r²SCAN predicts that Cd diffusing by the vacancy mechanism in AlIr (Pm-3m) (substitutional on the Al site, paired with V_Al) has a net Bader charge of the Cd atom in the transition state of 0.52 e, a local magnetic moment on Cd in the transition state of 0 μ_B, a V_rel (saddle point) of 7.1 Å3 and a d_min(Cd-Ir) at the TS of 2.45 Å.